Computed values

the sodium platinum selenide NaPt2Se3 (P63mc, no. 186) was studied in r2SCAN with spin-orbit coupling, where its r²SCAN band gap including spin–orbit coupling equals 1.01 eV.
the barium gallium selenide BaGa2Se4 (Cccm, no. 66) was studied in r2SCAN with spin-orbit coupling, where its r²SCAN band gap including spin–orbit coupling equals 2.15 eV.
Within r2SCAN with spin-orbit coupling, ScSiTe3 (P-31m) is found to have a r²SCAN band gap including spin–orbit coupling of 0.59 eV.
Within r2SCAN with spin-orbit coupling, Ag2CdSiTe2Se2 (C2) is found to have a r²SCAN band gap including spin–orbit coupling of 0.97 eV.
Within r2SCAN with spin-orbit coupling, Cu2CdSiSe4 (I-42m, no. 121) is found to have a r²SCAN band gap including spin–orbit coupling of 0.76 eV.
the lutetium bismuth gallium oxide LuBi24Ga7O48 (Cm, no. 8) was studied in r2SCAN with spin-orbit coupling, where its r²SCAN band gap including spin–orbit coupling equals 2.47 eV.
Within r2SCAN with spin-orbit coupling, the magnesium zinc telluride MgZn2Te3 (Cc, no. 9) is found to have a r²SCAN band gap including spin–orbit coupling of 1.95 eV.
As measured, Cu2ZnGeS4 (I-42m) has a band gap of 2.25 eV (stannite, 300 K, direct). Within r2SCAN with spin-orbit coupling, stannite Cu2ZnGeS4 is found to have a r²SCAN band gap including spin–orbit coupling of 0.96 eV.